| Compound | Space group | Theory | Remark | Magnetic moment [μB/atom] |
|---|---|---|---|---|
| ilmenite-type zinc metatitanate | - | r2SCAN+U | - | 0.00 |
| SrNdCoO4 | I4mm | r2SCAN+U | 4f moments left out | 0.00 |
| Pr3Ni4Ga4 | I-43m | r²SCAN | 4f moments left out | 0.13 |
| BaCa2Au4 | P-1 | r²SCAN | - | 0.00 |
| Y2Ir | Pnma | r²SCAN | - | 0.00 |
| AgCa₇O₁₆ | P1 | r2SCAN0 | the magnetic order is undecided | 0.04 |
| AlN₂Zr₄ | Cmcm | GGA-PBEsol | - | 0.00 |
| rock-salt yttrium phosphide | Fm-3m | r2SCAN+rVV10 | - | 0.00 |
| C₃₂F₄₈Pt₃S₁₆Ti | P-1 | r2SCAN+D4 | - | 0.00 |
| N₂RuSr₂ | I4/mmm | r2SCAN+rVV10 | - | 0.00 |
| O₁₆PbZr₇ | P1 | r²SCAN | - | 0.00 |
| Al₈O₁₄Sn | Pmc2₁ | r²SCAN | - | 0.00 |
| Ba3Ti3O8 | Cmcm | r2SCAN+rVV10 | - | 0.14 |
| CuP₂Sm | I4/mmm | r²SCAN | 4f moments left out | 0.00 |
| Ca₇CrO₈₈Ta₃₂ | C2 | r²SCAN | the magnetic order is undecided | 0.03 |
| Na₂O₂·8H₂O | C2/c | r²SCAN | - | 0.00 |
| Al₂CaO₇Sb₂ | R32 | r2SCAN+rVV10 | - | 0.00 |
| GaH₅Sr | Pnma | r²SCAN | - | 0.00 |
| AlHf₂Zn₃ | Pmm2 | r²SCAN | - | 0.00 |
| Ca₂CdP₂ | Cmc2₁ | HSE | - | 0.00 |
| As₆NiP₂Ru₃ | P2/m | r²SCAN | - | 0.00 |
| CdRb₂Se₄Si | I-42m | r²SCAN | - | 0.00 |
| Ga₁₅OsSe₄₀ | P1 | r2SCAN+rVV10 | the magnetic order is undecided | 0.02 |
| C₂SSc₄ | R-3m | r2SCAN+rVV10 | the magnetic order is undecided | 0.05 |
| chalcopyrite zinc tin antimonide | - | HSE | - | 0.00 |
| ordered GeSe₀.₇₅S₀.₂₅ | Pm | HSE | - | 0.00 |
| BrGeI₂ | C2/m | r2SCAN+rVV10 | - | 0.00 |
| BaAg2SiTe4 | I222 | r²SCAN | - | 0.00 |
| NiO₆Sr₂Te | P-1 | HSE | - | 0.00 |
| cristobalite-like germanium diselenide | I-42d | r2SCAN+rVV10 | - | 0.00 |
| barium iodate | C2/c | HSE | - | 0.00 |
| Hf₁₅Ir₁₆La₈Mg | P-4m2 | r²SCAN | - | 0.00 |